First-principles data

| Compound | Space group | Method | Longitudinal wave speed c$_{L}$ in a polycrystal [km s⁻¹] | Isotropic aggregate V$_{S}$ [km s⁻¹] | Debye temperature from elastic constants [K] |
|---|---|---|---|---|---|
| rock-salt CaS | Fm-3m | DFT-LDA | 6.795 | 4.041 | 478.9 |
| B2 ZrRu | #221 | SevenNet-0 (machine-learned potential) | 4.941 | 1.728 | 224.4 |